SnPt2O6 (C2/m, No. 12), isolated sheet, N = 2 layers; mTASK; electron affinity: 4.52 eV
Y5Ge3 (P63/mcm); r²SCAN; density of states within about 0.4 eV of the Fermi level: 0.523 states/eV per atom